Crystal & Symmetry & Case & Theory & Remark & Result \\
\hline
amorphous ZrF4 & - & reaction Zr(NH3)* + NH3(g) → Zr(NH3)2* at a top Zr atom (originally bonded to 6 F), 1.39 nm² cell & HSE06-D3(BJ)//r2SCAN+rVV10 & not checked against measurements; one site of one small amorphous model & reaction energy of the ligand's uptake -1.29 eV \\
MgO & No. 225 & boron-on-oxygen substitution (B(O)), neutral, 3 unpaired electrons, 1e20 defects/cm³ & r2SCAN + T-matrix and Boltzmann transport & this method missed its lab check; leaves out scattering by the defect's spin or reorientation & mean phonon-defect scattering rate from the mass change alone (2 THz) 0.0037 ns⁻¹; mean phonon-defect scattering rate from the mass change alone (3 THz) 0.017 ns⁻¹; mean phonon-defect scattering rate from the mass change alone (4 THz) 0.051 ns⁻¹; mean phonon-defect scattering rate from the mass change alone (6 THz) 0.20 ns⁻¹; mean phonon-defect scattering rate from the mass change alone (8 THz) 0.28 ns⁻¹; mean phonon-defect scattering rate from the mass change alone (12 THz) 10 ns⁻¹ \\
H2* + Cl* → HCl* + H* on Ir(111) (7.8 Cl/nm² precoverage) & - & 1.03 nm² cell & r2SCAN+rVV10//rev-vdW-DF2 & the same calculation in rev-vdW-DF2 missed its lab check on clean surfaces' barriers; the layer rearranges into a higher form than its reference, and a lower one may exist; the search may have missed a lower arrangement of the layer & activation barrier from the separately adsorbed reactants 0.44 eV; reverse activation barrier from the separately adsorbed products 0.45 eV \\
amorphous HfO2 on amorphous SiO2 & - & O atom (bonded to 1 Si at 1.62 Å and 1 Hf at 1.96 Å with an angle of 141°; 3.8 Å from the defect's centre; 0.7 Å into the amorphous SiO2 from the interface) at interstitial O (charge -2; 1.1 Å into the amorphous HfO2 from the interface) in a stack & HSE06 ΔSCF & atoms' shifts narrowly missed their lab check; one small model of the interface & core-level O 1s binding-energy shift (relative to the same atom without the defect) -0.61 eV \\
V_N–H pair near the SiO2/GaN heterointerface on the polar faces & - & 1.3 Å into the GaN from interface 1, the Ga face, (0001), of GaN against SiO2 & hybrid DFT (HSE06) & one site in one model; the passivant doesn't stay bonded at the defect; its depth differs with its charge & net spin moment (charge state +4) 0.00 μB; length of the H atom's shortest bond, to O (charge state +4) 0.970 Å; intrinsic atomic orbital (IAO) charge of the H atom (charge state +4) 0.44 e \\
cubic BAs & F-43m & As on B's site next to C on As's site, charge -1, atom: B with 1 C at 1.63 Å and 3 As at 2.07 to 2.19 Å, 1.6 Å from the defect & HSE06 ΔSCF on r2SCAN geometries & such values missed their lab check, which had only other elements; one k-point can split like atoms by about 0.3 eV & core-level B 1s binding-energy shift (relative to the perfect crystal) -0.26 eV \\
interstitial hydrogen in amorphous indium silicon oxide (In:Si = 14:1) & - & 152-atom sample no. 3 & HISS & a learned potential made the glass; the activation energy is too high, to judge by measurements on In-Ga-Zn oxides & long-range migration barrier from the deepest site (charge +1) 1.42 eV \\
ZrB2 & No. 191 & oxygen trapped by the zirconium vacancy, O next to 2 B, including the vacancy's formation, O taken from H2O with release of H2, removed Zr referred to the pure element & PBEsol on rescaled r2SCAN geometries & not checked against measurements & solution energy (without zero-point energy) 7.79 eV; solution energy (with zero-point energy from r2SCAN) 7.59 eV \\
hydroxylated (-111) surface of monoclinic ZrO2 with 4.5 bridging OH groups per nm² & - & band of the O-H stretch of OH bonded to two Zr (one mode per cell) at the reacting site after the step O-H* + HfCl4 → O-HfCl3* + HCl, 1.3 nm² cell & r2SCAN+rVV10 & such values missed their lab check in r2SCAN+rVV10; the product may have lower forms & harmonic wavenumber 3711 cm-1; anharmonic wavenumber (Morse estimate) 3520 cm-1; harmonic wavenumber with D in place of H 2701 cm-1 \\
Si2H6* splitting into 2 SiH3* on Si-terminated Mo3Si(110) precovered with 8.9 Si per nm² & - & 1.35 nm² cell & rev-vdW-DF2 & not checked against measurements & reaction energy (each species adsorbed separately) -1.13 eV \\
amorphous mixed oxide of indium, gallium and zinc in the atomic proportions 1:4:1 & - & Ga atom (bonded to 4 O; to 5 O without the defect; 2.05 Å from the defect) at an O vacancy (charge +2; the missing O was bonded to 2 Ga and 1 Zn; nearest metals Ga at 2.0 Å, Ga at 2.3 Å, Ga at 2.6 Å, Zn at 2.7 Å and In at 3.4 Å) & HSE06 on r2SCAN geometries & such values missed their lab check; a learned potential made the glass; includes a lasting rearrangement of the glass & quadrupole coupling C_Q of ⁷¹Ga 25.8 MHz \\
the gas-phase oxidative addition NiCl2 + CH4 → NiH(CH3)Cl2 & - & - & ωB97X-D3(BJ) & - & Hirshfeld charge on the Ni in the first reactant 0.41 e; C-H distance (reacting bond in the second reactant) 1.10 Å; C-H Mayer bond order (reacting bond in the second reactant) 1.00; Hirshfeld charge on the C in the second reactant -0.17 e \\
atomic Br adsorbed on Sc/Si-terminated ScSi(010) (axes c < a < b) & - & - & r2SCAN+rVV10//rev-vdW-DF2 & the same calculation in rev-vdW-DF2 missed its lab check & adsorption energy (negative if bound) -4.53 eV; formation energy (against HBr(g) and H2(g)) -2.84 eV \\
cleavage of the Si–O bond by aqueous F⁻ in the Si(OSiH3)F2-OSiH3 cluster model of SiO2 & - & no further explicit waters, etchant at 1 mol/L, associative path & ωB97M-V/C-PCM//B3LYP-D4 & this method missed its lab check; the change with temperature is unreliable; rough, as its top isn't a saddle; with so few waters the barrier may be far off & log10 of the Eyring rate per bond in s⁻¹ (80 °C, 1 mol/L of etchant) -7.5 \\
NbB2 & P6/mmm & Ga on Nb's site & optB86b-vdW on r2SCAN geometries & not checked against measurements & solution energy (against bulk Ga and bulk Nb) 4.30 eV \\
bare β-Ga2O3(010) & - & surface Ga atom (bonded to 3 O, and to O of the adsorbate; 0.1 Å below the adsorbate-free surface's top heavy atom; Ga-O 1.81 to 1.87 Å, Ga-adsorbate O 1.89 Å) beside reacted HCOOH (split into CHO2 (on Ga) and H (on O)), coverage 0.73 per nm² & r2SCAN ΔSCF on r2SCAN+rVV10 geometries & its lab check passed, but had no case like this; the surface is metastable, as it has a lower form; its calibration, in a metal, may not carry over; other products may be lower & core-level Ga 2p3/2 binding energy (from the vacuum level of the adsorbate-free surface, calibrated to one measured line) 1123.94 eV \\